Simulation summary

Compound  Symmetry  Case  Method  Remark  Result
gas-phase dissociation ScCp2(SH) → ScCp(SH) + Cp  -  -  r²SCAN-D4//ωB97X-D3(BJ)  not checked against measurements  bond strength (BDE, 0 K) 4.25 eV
AlSb  F-43m, no. 216  oxygen replacing antimony at the intrinsic stacking fault on the (111) plane, charge state +1, relative to its bulk site on the lower-energy side of the polar fault  HSE06 on r²SCAN geometries (VASP)  not checked against measurements; uncertain by about 0.005 eV from the potential step across the fault  site energy at 0.5 Å from the fault center toward the anion face (hexagonal stacking) -0.044 eV; site energy ΔE in a hexagonal (h) stacking environment, 3.1 Å from the centre of the planar defect towards the cation-terminated face -0.054 eV
P-doped amorphous SiO2 (PSG) with eight Si atoms for every P atom (simulation cell Si32P4O74)  -  reaction Si-O + H2S → Si-SH + H-O of one molecule with one Si-O bond, scission of a representative 1.62 Å bond, with 4 O around the attacked silicon and 2 Si subtending 141° at the leaving oxygen  r²SCAN+rVV10  not checked against measurements; the glass is a bond-switching model  initial-state energy (molecule next to the bond) referenced to the free gas and the bare glass 0.41 eV
Rh(acac)3* → Rh(acac)2* + acac* on acac-modified Rh(111) (acac coverage 1.3 nm⁻²)  -  1.57 nm² cell, acac: acetylacetonate  rev-vdW-DF2  this method missed its lab check on clean surfaces' barriers; DFT didn't follow the whole path; the clean surface's value is doubtful; further bonds break past the saddle  change in apparent activation energy relative to the clean surface, both measured from the gas phase 1.69 eV
CH3CH2I* dissociation to CH2CH2I* and H* on the Ir(111) surface at a Cp precoverage of 1.9 nm⁻²  -  periodic surface cell of 1.61 square nanometres  optB88-vdW//rev-vdW-DF2  not checked against measurements; the layer has a lower arrangement that the search missed  ΔEr (each adsorbed species calculated separately) -0.10 eV
HfSi2  Cmcm, no. 63  free-standing (110) slab, 0.83 nm thick,, 14 atomic layers, symmetric Si termination, as-cut d12 = 0.38 Å to the subsurface Si layer, T = 300 K, I ∥ [001]  DFT (r2SCAN)  not checked against measurements  ballistic conductance per width G/W at -0.2 eV relative to the Fermi level 5.68 G₀/nm; ballistic conductance per width G/W at -0.1 eV relative to the Fermi level 5.43 G₀/nm; ballistic conductance per width G/W at +0.1 eV relative to the Fermi level 4.51 G₀/nm; ballistic conductance per width G/W at +0.2 eV relative to the Fermi level 4.54 G₀/nm
indium zinc oxide (amorphous, 1 In per 3 Zn)  -  Zn atom (bonded to 4 O; 3.03 Å from the defect) at an O vacancy (charge +2; the missing O was bonded to 4 Zn; nearest metals Zn at 1.5 Å, Zn at 1.9 Å, Zn at 2.8 Å, Zn at 2.9 Å and Zn at 3.0 Å)  DFT (r2SCAN)  not checked against measurements; a learned potential made the glass; includes a lasting rearrangement of the glass; without the cell's charged background, about 0.2 eV higher per unit of positive charge; with the core hole its sign may differ  initial-state contribution to the Zn 1s binding energy shift from the average over Zn atoms in the defect-free film 0.10 eV; initial-state zinc 1s core-electron binding energy minus that of the same atom without the defect 0.44 eV
initially unpassivated, dimerized silicon (100) in the buckled p(2×2) structure, after adsorbing 3.4 sulfur atoms per nm²  -  reaction S(g) → S(surface), in-plane supercell area: 1.18 nm2  RPBE//r²SCAN+rVV10  r2SCAN+rVV10 missed its lab check on metals; a rebuilt layer, which a real surface needn't reach  integral reaction energy at this coverage, averaged from zero coverage -4.31 eV
periclase (MgO)  -  Os_{Mg}, charge +1, spin 1/2, about D4h symmetry, nucleus: Mg with 6 O at 2.07 to 2.13 Å, 3.02 Å from the atom with the most spin, mean of 4 alike  DD-PBE0 on HSE06 geometries  -  CQ(²⁵Mg) -1.71 MHz; net unpaired spin inside the atomic Voronoi polyhedron 0.002 electrons
θ-TaN  P-6m2, no. 187  Ni_{Ta}  RPBE  not checked against measurements  relaxation volume -2.1 Å3; dE_f/dε for biaxial strain in the (001) plane, tension positive -2 meV/%; strain coefficient of the formation energy for uniaxial stress along [100], tension positive -1 meV/%
Be/Si co-doped rocksalt AlN with 4.17% Be and 4.17% Si on the cation sites  -  cell and ions relaxed to zero stress, single Al44Be2Si2N48 SQS cell  r²SCAN+rVV10  -  mean Bader charge on Al atoms 2.55 e; mean Bader charge on Si atoms 3.16 e; mean Bader charge on Be atoms 1.75 e; mean Bader charge on N atoms -2.54 e
gallium zinc oxide (amorphous, 1 Ga per 5 Zn)  -  O atom (bonded to 1 Ga and 3 Zn at 1.83 to 2.44 Å), defect-free, melt-quenched sample 7  HSE06 on r²SCAN geometries  such values missed their lab check; a learned potential made the glass  C_Q(¹⁷O) 3.66 MHz
monoclinic ZrO2  P21/c  Cl on O's site next to La on Zr's site, in its lowest form at each charge  hybrid DFT (HSE06)  not checked against measurements  (0/−) level relative to the valence band maximum 4.94 eV; pressure coefficient of the (0/-1) charge transition level with respect to the valence band edge 10 meV/GPa; d(EC − ET)/dp, 0/-1 level -14 meV/GPa
GaN(0001) with three F for every four top Ga atoms, after adsorption of 5.7 HF per nm²  -  in-plane supercell area: 1.05 nm2  r²SCAN+rVV10  a rebuilt layer, which a real surface needn't reach; the polar slab has an unscreened field  average Bader charge on added F atoms bonded to 1 Ga and 1 H -0.74 e; mean Ga–F bond length for added F bonded to 1 Ga and 1 H 1.908 angstrom; mean fluorine–hydrogen bond length for newly added fluorine bonded to 1 gallium and 1 hydrogen 1.131 angstrom
a free-standing (111) film of 6 cation layers cut from polar orthorhombic (Pca21) ZrO2  -  polar axis c, with 1 × (OH⁻ added on the positive face and H⁺ added on the negative face), doped with 1 La for Zr and 1 interstitial H per 46 Å² cell, dopants in the outermost cation layer at the polarization's positive face  LDA on r²SCAN+rVV10 geometries  not checked against measurements; sensitive to the arrangement of H  dopant-induced shift in the vacuum-level step ΔE_vac (P+ surface minus P− surface) -0.64 eV
CH3NHCH2CH2N(CH3)CH3(ads) on Ni2Al3(10-11) with Al termination  -  -  detailed balance with unit sticking on r²SCAN+rVV10//rev-vdW-DF2  the same calculation in rev-vdW-DF2 missed its lab check on binding energies  log10 of the rate constant for desorption in s⁻¹ at 200 °C -0.5; log10 of the rate constant for desorption in s⁻¹ at 300 °C 3.0; log10 of the rate constant for desorption in s⁻¹ at 400 °C 5.4
β-Si3N4(0001) surface with 6.0 NH2 and 6.0 NH groups per nm²  -  etch step (*N)2Si(OH)2 + H2O(g) + NH3(g) → (*N)Si(OH)3 + *NH + NH3(g) (H2O breaking the Si-N back bond, with NH3 as the proton's relay; once the site has reacted with 1 H2O; the site also has a dative bond to *NH2), in-plane supercell area: 1.50 nm2  ωB97M-V//r²SCAN+rVV10  r2SCAN+rVV10 missed its lab check on barriers; a barrierless path may exist; a higher saddle may lie on the way; a lower path may exist; other bonds change too; the saddle covers only a later part of the step; the saddle covers only part of the step  reverse barrier from the adsorbed products 3.71 eV
a P vacancy with added H near the interface of Al2O3 on In-terminated InP(001)  -  2.0 Å into the InP from interface 1, the upper cation-terminated (001) face of InP against Al2O3  DFT (r2SCAN)  one site in one model; the passivant doesn't stay bonded at the defect; includes a wider rearrangement of the stack; its depth differs with its charge; not checked against measurements  energy gain on capture of a free H atom (positive if bound) without change of the charge state +2 3.41 eV
IrSi  Pnma, no. 62  P_{i}, most stable configuration, P on the site of a displaced Si atom, 6 Ir and 2 Si neighboring P, host Si left off lattice positions, relative to P2 gas  DFT (r2SCAN)  not checked against measurements; the lowest interstitial has a host atom off its site, which may take a high barrier to reach; in the undisturbed crystal it would dissolve less, bind to vacancies more strongly and perhaps move faster  solution energy without ZPE correction 1.02 eV; E_sol (with ZPE) 1.06 eV
reaction SiH3Cl* → SiH2Cl* + H* on Si-terminated NiSi2(111) precovered with 5.2 CH2CHCH2 per nm²  -  periodic surface cell of 1.15 square nanometres  rev-vdW-DF2  the layer has a lower arrangement that the search missed; the surface itself rearranges; the layer rearranges into a higher form than its reference, and a lower one may exist; the search may have missed a lower arrangement of the layer  transition-state Si–H bond length for the bond being broken 1.76 angstrom; TS imaginary mode frequency with a frozen slab (absolute value) 715 cm^-1; net Bader charge of the adsorbate at the transition state -0.27 e; ΔZPE‡ (forward) -0.08 eV
polar orthorhombic ZrO2 (space group Pca2_1) with 12.5% of the cations replaced by La and 6.25% by W  -  fully relaxed, one Zr26La4W2O64 special quasirandom structure (SQS), single-domain, x_1 along the long axis and x_3 along P, with P referenced to fluorite  r²SCAN+rVV10  not checked against measurements  d33 -4.9 pm/V; d31 -5.7 pm/V; d32 -0.4 pm/V; d15 -3.4 pm/V; d24 10.0 pm/V; thin-film piezoelectric coefficient d33,f along c, substrate-clamped -6.61 pm/V
gallium zinc oxide (amorphous, 2 Ga per 1 Zn)  -  O atom (bonded to 2 Ga and 1 Zn; to 2 Ga and 2 Zn without the defect; 2.56 Å from the defect) at an O vacancy (charge 0; the missing O was bonded to 3 Ga; nearest metals Ga at 1.4 Å, Ga at 1.5 Å, Ga at 2.8 Å, Ga at 3.4 Å and Ga at 3.6 Å)  LAK on r²SCAN geometries  such values missed their lab check; a learned potential made the glass; includes a lasting rearrangement of the glass  C_Q(¹⁷O) 3.24 MHz
hydrolytic cleavage of the gallium–oxygen bond of the Ga2O3 model compound Ga(OH)2(H2O)-OGa(OH)2(H2O) by H3O⁺ in aqueous acid  -  hydrolytic pathway, 1 M etchant, 3 added explicit waters  ωB97M-V/SMD//B3LYP-D4  this method missed its lab check; includes the metal's uptake of water; the metal may hold too few waters; forms with a further bridge, which can be much lower, were left out  complexation free energy at 25 °C (reactant complex minus separated reactants) -24.5 kJ/mol; ΔG(separated reactants → TS) at 25 °C for Ga–O rupture 17.3 kJ/mol; Gibbs free energy of the product complex relative to the separated reactants at 25 °C -6.8 kJ/mol
ferroelectric LiNbO3  R3c, no. 161  Bi_{Nb}  r²SCAN with HSE06 band edges  a further charge may be stable  most positive thermodynamically stable charge state 0.00 e; q_min (lowest stable charge state) -2 e